First-principles data

NaLiGa2Si4O12 [C2, no. 5] by r2SCAN shifted to the HSE06 gap → photon energy hν at the 1 per micron onset of direct absorption 6.70 eV, theoretical absorption onset relative to the band gap 0.23 eV, photon energy hν at the 10 per micron onset of direct absorption 7.80 eV, direct optical absorption coefficient α at λ = 589 nm 0.00 per μm, η_max of an ideal 0.5 μm thick solar cell (direct transitions only) 0.0 %
Cu2CoF9 [C2/m, no. 12] by r2SCAN+U shifted to the HSE06 gap → photon energy hν at the 1 per micron onset of direct absorption 3.14 eV, theoretical absorption onset relative to the band gap 0.35 eV, photon energy hν at the 10 per micron onset of direct absorption 3.39 eV, direct optical absorption coefficient α at λ = 589 nm 0.00 per μm, η_max of an ideal 0.5 μm thick solar cell (direct transitions only) 3.3 %
K2CdBr3Cl [Immm, no. 71] by r2SCAN+rVV10 shifted to the HSE06 gap → photon energy hν at the 1 per micron onset of direct absorption 4.14 eV, theoretical absorption onset relative to the band gap 0.33 eV, photon energy hν at the 10 per micron onset of direct absorption 4.95 eV, direct optical absorption coefficient α at λ = 589 nm 0.00 per μm, η_max of an ideal 0.5 μm thick solar cell (direct transitions only) 0.0 %
SrEu2I6 [P-31m, no. 162] by r2SCAN+rVV10 shifted to the HSE06 gap → photon energy hν at the 1 per micron onset of direct absorption 3.46 eV, theoretical absorption onset relative to the band gap 0.11 eV, photon energy hν at the 10 per micron onset of direct absorption 3.83 eV, direct optical absorption coefficient α at λ = 589 nm 0.00 per μm, η_max of an ideal 0.5 μm thick solar cell (direct transitions only) 1.4 %
C20H22Cl2CuN2O2 [P-1, no. 2] by r2SCAN+rVV10 shifted to the HSE06 gap → photon energy hν at the 1 per micron onset of direct absorption 3.53 eV, theoretical absorption onset relative to the band gap 0.57 eV, photon energy hν at the 10 per micron onset of direct absorption 3.94 eV, direct optical absorption coefficient α at λ = 589 nm 0.00 per μm, η_max of an ideal 0.5 μm thick solar cell (direct transitions only) 1.9 %
CsNa(ClO3)2 [C2/c, no. 15] by r2SCAN shifted to the HSE06 gap → photon energy hν at the 1 per micron onset of direct absorption 7.03 eV, theoretical absorption onset relative to the band gap 0.02 eV, photon energy hν at the 10 per micron onset of direct absorption 7.36 eV, direct optical absorption coefficient α at λ = 589 nm 0.00 per μm, η_max of an ideal 0.5 μm thick solar cell (direct transitions only) 0.0 %
Rb5GaCl6 [C2/m, no. 12] by r2SCAN+rVV10 shifted to the HSE06 gap → photon energy hν at the 1 per micron onset of direct absorption 5.25 eV, theoretical absorption onset relative to the band gap 0.01 eV, photon energy hν at the 10 per micron onset of direct absorption 5.38 eV, direct optical absorption coefficient α at λ = 589 nm 0.00 per μm, η_max of an ideal 0.5 μm thick solar cell (direct transitions only) 0.0 %
CsMnO4 [Pnma, no. 62] by r2SCAN shifted to the HSE06 gap → photon energy hν at the 1 per micron onset of direct absorption 3.54 eV, theoretical absorption onset relative to the band gap 0.03 eV, photon energy hν at the 10 per micron onset of direct absorption 3.58 eV, direct optical absorption coefficient α at λ = 589 nm 0.00 per μm, η_max of an ideal 0.5 μm thick solar cell (direct transitions only) 1.1 %
Rb2PaI4Cl2 [C2/m, no. 12] by r2SCAN+rVV10 shifted to the HSE06 gap → photon energy hν at the 1 per micron onset of direct absorption 4.47 eV, theoretical absorption onset relative to the band gap 1.25 eV, photon energy hν at the 10 per micron onset of direct absorption 5.49 eV, direct optical absorption coefficient α at λ = 589 nm 0.00 per μm, η_max of an ideal 0.5 μm thick solar cell (direct transitions only) 0.1 %
RbPb2CeBr8 [P2/m, no. 10] by r2SCAN+U shifted to the HSE06 gap → photon energy hν at the 1 per micron onset of direct absorption 4.85 eV, theoretical absorption onset relative to the band gap 1.00 eV, photon energy hν at the 10 per micron onset of direct absorption 5.65 eV, direct optical absorption coefficient α at λ = 589 nm 0.00 per μm, η_max of an ideal 0.5 μm thick solar cell (direct transitions only) 0.0 %
KRh(SO4)2 [C2/m] by r2SCAN shifted to the HSE06 gap → photon energy hν at the 1 per micron onset of direct absorption 3.90 eV, theoretical absorption onset relative to the band gap 0.44 eV, photon energy hν at the 10 per micron onset of direct absorption 5.13 eV, direct optical absorption coefficient α at λ = 589 nm 0.00 per μm, η_max of an ideal 0.5 μm thick solar cell (direct transitions only) 0.1 %
C10H10Cl4CuN2S [P-1, no. 2] by r2SCAN+rVV10 shifted to the HSE06 gap → photon energy hν at the 1 per micron onset of direct absorption 2.98 eV, theoretical absorption onset relative to the band gap 0.03 eV, photon energy hν at the 10 per micron onset of direct absorption 4.51 eV, direct optical absorption coefficient α at λ = 589 nm 0.00 per μm, η_max of an ideal 0.5 μm thick solar cell (direct transitions only) 2.6 %
Rb3Ac3PuO8 [R-3m, no. 166] by r2SCAN shifted to the HSE06 gap → photon energy hν at the 1 per micron onset of direct absorption 3.32 eV, theoretical absorption onset relative to the band gap 0.32 eV, photon energy hν at the 10 per micron onset of direct absorption 5.87 eV, direct optical absorption coefficient α at λ = 589 nm 0.00 per μm, η_max of an ideal 0.5 μm thick solar cell (direct transitions only) 1.3 %
LiTlPbF4 [P21/m] by r2SCAN shifted to the HSE06 gap → photon energy hν at the 1 per micron onset of direct absorption 5.47 eV, theoretical absorption onset relative to the band gap 0.14 eV, photon energy hν at the 10 per micron onset of direct absorption 5.59 eV, direct optical absorption coefficient α at λ = 589 nm 0.00 per μm, η_max of an ideal 0.5 μm thick solar cell (direct transitions only) 0.0 %
NiC6N2H4Br2 [Pmc21, no. 26] by r2SCAN+rVV10 shifted to the HSE06 gap → photon energy hν at the 1 per micron onset of direct absorption 3.19 eV, theoretical absorption onset relative to the band gap 0.43 eV, photon energy hν at the 10 per micron onset of direct absorption 3.74 eV, direct optical absorption coefficient α at λ = 589 nm 0.00 per μm, η_max of an ideal 0.5 μm thick solar cell (direct transitions only) 2.2 %
(C2H10N2)Br2 [C2/m, no. 12] by r2SCAN+rVV10 shifted to the HSE06 gap → photon energy hν at the 1 per micron onset of direct absorption 5.97 eV, theoretical absorption onset relative to the band gap 0.06 eV, photon energy hν at the 10 per micron onset of direct absorption 6.11 eV, direct optical absorption coefficient α at λ = 589 nm 0.00 per μm, η_max of an ideal 0.5 μm thick solar cell (direct transitions only) 0.0 %